Crystal, Space group, Functional, Result
Sr2ZnAsN, P21/m, r²SCAN, V/N 22.6 Å³ per atom
OF2, "Pnma, No. 62", r2SCAN+rVV10, depth of the in-gap state of the self-trapped hole 1.10 eV; self-trapping energy for holes 0.387 eV